We ran PBEsol on a Ni2Ca(10-10) slab in P63/mmc (4.3 Å thin film) and found that its workfunction is 2.78 eV.

When Zn4LaMg8 in C2/m is calculated with vdW-DF, the N(E) within ~0.4 eV of EF is 0.358 states/eV per atom.

We ran r²SCAN on a neutral W vacancy defect in WO3 in P-421m (32-atom supercell) and found that its mean outward displacement of first-shell atoms from the defect site is -0.341 Å and its displacement d_max of the most displaced host atom is 2.270 Å.

We ran AM05 on AuRb2Cs3Sb2 in R-3m (remark: doubtful: it includes the strain energy of another functional's geometry) and found that its enthalpy of formation is -0.42 eV per atom.

When a rhombohedral Ni3Se2(0001) slab in R32 (19.0 Å thin film) is calculated with HSE06, the N(E) within ~0.2 eV of EF is 0.390 states/eV per atom.

When Cr substituting for Co in C15 NbCo2 in Fd-3m (1 in 16) is calculated with optB88-vdW, the N(E) within ~0.4 eV of EF is 1.486 states/eV per atom.

When a CdAuKS2(010) slab in P2/c (21.4 Å thin film) is calculated with PBEsol, the calculated minimum direct band gap is 2.215 eV.

We ran PET-OMat-S (machine-learned potential) on a neutral Mg-on-Ag antisite (site 2 of 5) in MgAg12Sn3 in P4/mmm (32-atom cell, from the pure elements) and found that its formation energy is -0.41 eV.

When Bi substituting for Sn (next to 4 Ge) in Si3Ge2Sn in Cm (1 in 6) is calculated with r²SCAN+SOC (remark: doubtful: it includes the strain energy of another functional's geometry), the energy of substitution is 1.15 eV.

When Fe3CoNi12 in Amm2 is calculated with r²SCAN, the N(E) within ~0.4 eV of EF is 0.741 states/eV per atom, the spin polarization P close to the Fermi level is -64.16 %, the largest on-site spin moment is 3.187 μB and the mixing enthalpy with respect to I4/mmm CoNi3 and I4/mmm FeNi3 is -0.077 meV atom⁻¹.

We ran HSE06 on a Ga2Co4Ca3(001) slab in C2/m (7.7 Å thin film) (remark: doubtful) and found that its N(E) within ~0.2 eV of EF is 0.331 states/eV per atom and its spin polarization P close to the Fermi level is 0.03 %.

We ran LDA on a neutral Al vacancy in Mg6GaAl in P4/mmm (64-atom cell) and found that its N(E) within ~0.4 eV of EF is 0.382 states/eV per atom.

We ran PBEsol on an ordered Sr0.25Ca0.75Cu(11-20) slab in P3m1 (10.4 Å thin film) and found that its surface formation energy is 0.81 J/m2.

We ran MS0 on a (100) film of SrInN (about 10 Å thick (on the ordered crystal's own axes), with Tl for the outermost In) and found that its N(E) within ~0.2 eV of EF is 0.280 states/eV per atom.

We ran PBEsol on SnPb4SeTe4 in R-3m and found that its incompressibility is 47 GPa.

We ran r²SCAN on a neutral Ir antisite on the Pd site (4-fold site) in Ga4Pd3IrCa2 in P-4m2 (30-site supercell, all Δμ = 0 relative to the elemental phases) and found that its formation energy is 0.28 eV.

When Sn on the Al site in AlGaNiRu in Pmmm (site fraction 1/8) is calculated with r²SCAN+SOC, the N(E) within ~0.4 eV of EF is 0.345 states/eV per atom.

When a neutral native Ca interstitial in InCa6O8 in Fm-3m (30-site supercell, all Δμ = 0 relative to the elemental phases) is calculated with HSE06 (remark: doubtful: it includes the strain energy of another functional's geometry), the formation energy is -9.49 eV.

We ran OFR2 on Ga on the In site in InAgSe2 in R-3m (site fraction 1/7) (remark: doubtful: it includes the strain energy of another functional's geometry) and found that its energy of substitution is 0.42 eV.

We ran r²SCAN on Al on the Si site in Pd2CaGeSi in I4mm (site fraction 1/5) and found that its lattice parameter a is 4.244 Å, its unit cell dimension c is 10.09 Å, its average of the 5 shortest interatomic distances from the doping site is 2.494 Å and its change in average atomic volume is 0.887 %.

When NbTaY2N4O2 in Pm is calculated with PBEsol, the electron band mass is 1.06 m₀.

When Sn2AgAu in P21/m is calculated with r²SCAN (remark: doubtful: it relaxed to a cell whose proportions differ from the given one's by over 8%), the N(E) within ~0.2 eV of EF is 0.404 states/eV per atom.

When InHg2AgS4 in Cm is calculated with r²SCAN+D3(BJ)+SOC (remark: doubtful: it includes the strain energy of another functional's geometry), the enthalpy of formation is -0.43 eV per atom.

When a CrInScF6(100) slab in C2 (11.6 Å thin film) is calculated with PBEsol, the total magnetic moment per atom is 0.44 μB/atom.